First-principles data

## zincblende GaP, P self-interstitial, defect charge -1, C2 point symmetry
r2SCAN results
length of the defect's P-P bond from a single-k-point calculation in a supercell of 64 sites: 2.161 Å
net spin magnetic moment: 0 Bohr magnetons